First-principles data

1. (100)-oriented AlBaSnZn$_{2}$ surface in I4mm, 4.6 Å film: HSE (remark: doubtful: it includes the strain energy of another functional's geometry) E$_{surf}$ 0.75 J/m^2
2. (100)-oriented MgMnSi surface in P4/nmm, 3.8 Å film: HSEsol calculated bandgap energy 0.00 eV
3. Ta7Ir6 in R-3m: HSE03 calculated bandgap energy 0.00 eV
4. Al$_{4}$AsGa$_{3}$P$_{6}$ in R3m, Vac$_\text{Ga}^{0}$ center (next to 3 As and 1 P), 56-atom cell: GGA-PBEsol (remark: doubtful: the moment doesn't fit the electron count, so bands are partly filled on this k-mesh) net magnetic moment of the simulation cell (spin only) 0.778 μ_B, largest local magnetic moment (spin contribution) 0.223 μ_B
5. CdHg$_{2}$SeTe$_{2}$ in C2, In$_\text{Cd}$ center, 1 in 4: HSE (remark: doubtful: it includes the strain energy of another functional's geometry) ΔE$_{sub}$ 0.74 eV
6. Be2ZnTe3 in Cc, neutral Be vacancy (site 2 of 2), 36-atom cell: r2SCAN+D4 (remark: doubtful: the moment doesn't fit the electron count, so bands are partly filled on this k-mesh) net magnetic moment of the simulation cell (spin only) 1.222 μ_B, largest local magnetic moment (spin contribution) 0.114 μ_B
7. Al$_{5}$CoCu in R3m: PBEsol+DMFT calculated bandgap energy 0.00 eV
8. As$_{6}$GaIn$_{6}$N in P1, Vac$_\text{As}^{0}$ center (site 5 of 6), 42-atom cell, from the pure elements: MACE-MPA-0+D3(BJ) (machine-learned potential) (remark: doubtful: the cells may differ in a second way, such as a distortion that only some of them made, so their differences needn't come from the stated change) formation energy 1.24 eV
9. Ag$_{5}$Al$_{2}$ in I4/mmm: r2SCAN+D3(BJ)-ATM atomic volume 16.4 Å³ per atom
10. Zr3PdZn2 in P4/mmm: PET-OMat-S (machine-learned potential) (remark: without LO-TO splitting) highest Γ-point phonon frequency 184 cm^-1
11. Ge$_{3}$Si in R$\bar{3}$, Vac$_\text{Ge}^{0}$ center, 64-atom cell: LDA N(E) within ~0.4 eV of E$_{F}$ 0.180 states/eV per atom
12. TaNb2W4Mo in Pmmm, Zr substituting for Nb, 1 in 8: r2SCAN+SOC (remark: doubtful: it includes the strain energy of another functional's geometry) ΔE$_{sub}$ 0.76 eV
13. CdMg$_{2}$Se$_{2}$Te in Cmc2$_{1}$: PET-OMAD-S (machine-learned potential) E$_{f}$ -0.89 eV per atom
14. CoTa$_{2}$ in I4/mcm: HSEsol N(E) within ~0.4 eV of E$_{F}$ 0.632 states/eV per atom
15. (100)-oriented HfN$_{2}$Ti$_{2}$ surface in Immm, 6.2 Å film: r²SCAN N(E) within ~0.2 eV of E$_{F}$ 0.639 states/eV per atom
16. Al$_{2}$GaInN$_{4}$ in I$\bar{4}$2m, In$_\text{Al}^{0}$ center, 40-atom cell, from the pure elements: vdW-DF3-opt2 formation energy 3.25 eV
17. C$_{3}$Si$_{11}$ in Cm, Vac$_\text{Si}^{0}$ center (site 6 of 11), 42-atom cell: HSE (remark: doubtful: a label or description may not fit the structure that was computed) N(E) within ~0.4 eV of E$_{F}$ 0.095 states/eV per atom
18. (110)-oriented PS$_{3}$Tl surface in Immm, 15.4 Å film: r²SCAN E$_{surf}$ 0.08 J/m^2
19. Pt4PdCu4 in I4/mmm, neutral Cu vacancy, 27-atom cell: r2SCAN+D3(BJ)-ATM+SOC N(E) within ~0.4 eV of E$_{F}$ 0.741 states/eV per atom
20. MoPdVW in I4mm: PET-MAD-S 1.6 (machine-learned potential) atomic volume 15.1 Å³ per atom
21. C$_{8}$MoSi$_{7}$ in P3m1, B$_\text{C}$ center (site 2 of 8), 4.17% B: HSE N(E) within ~0.4 eV of E$_{F}$ 0.107 states/eV per atom
22. SeTe$_{7}$TiZr$_{3}$ in P3m1, I$_\text{Te}$ center (site 6 of 7), 1 in 21: LDA N(E) within ~0.4 eV of E$_{F}$ 0.502 states/eV per atom
23. AgPd$_{6}$Pt in Fm$\bar{3}$m, Fe$_\text{Pd}$ center, 1 in 24: OFR2 (remark: doubtful) N(E) within ~0.4 eV of E$_{F}$ 1.226 states/eV per atom, net magnetic moment of the simulation cell (spin only) 8.457 μ_B
24. (100)-oriented Au$_{2}$Hf$_{2}$In surface in P4$_{2}$/mnm, 11.2 Å film: HISS N(E) within ~0.2 eV of E$_{F}$ 0.470 states/eV per atom